First-principles data

bare monoclinic HfO2(001), surface Hf atom (bonded to 4 O, and to Cl of the adsorbate; 0.9 Å below the adsorbate-free surface's top heavy atom) beside reacted SiMe3Cl (split into C3H9Si (on O) and Cl (on Hf)), coverage 0.95 per nm²
functional: r²SCAN ΔSCF on r²SCAN+rVV10 geometries
remark: its lab check passed, but had no case like this; the surface is metastable, as it has a lower form; other products may be lower; less sure for a transition metal in a compound
EB(Hf 4f7/2) − EB(substrate Hf 4f7/2): 0.00 eV
Hf 4f7/2 BE shift from the substrate line (initial-state part only): -0.17 eV
ΔBE_final(Hf 4f7/2) vs. substrate peak: 0.17 eV